Formula; Space group; System; Method; Remark; Result
CuInCr₄S₈; F4̄3m, cubic; As_{S} (next to 3 Cr and 1 In), 1 in 16; B3PW91; -; "theoretical widest gap near the Fermi level 0.404 eV; theoretical gap between filled and empty levels 0.188 eV; net spin moment of the cell 23 μB; largest spin moment on one atom 3.053 μB"
Mo3Ni2N; P4132; -; vdW-DF3-opt1; doubtful: the average over energy may be far from the value at the Fermi level itself, and can even change the other way; density of states within about 0.4 eV of the Fermi level 0.640 states/eV per atom
Sc₃ZnAl₃Ge₂; P31m, trigonal; Scᵢ⁰, 27-atom cell; r2SCAN+SOC; -; density of states within about 0.4 eV of the Fermi level 0.494 states/eV per atom
PbNbF₆; Fm3̄m, cubic; (110) surface, 9.4 Å film; DFT-PBEsol; doubtful: a missing or small moment may come from starting with too little spin, or none; density of states within about 0.2 eV of the Fermi level 1.339 states/eV per atom